We ran r2SCAN on Sc on the Si site neighboring vanadium on the Si site in 4H-SiC (most stable configuration of each charge state) (remark: its two charges lie on unlike sites or axes; not checked against measurements) and found that its transition level above valence band (0/-1) is 1.51 eV, its pressure coefficient of the transition level's height above the valence band (0/-1) is 12 meV/GPa and its pressure coefficient of the transition level's depth below the conduction band (0/-1) is -10 meV/GPa.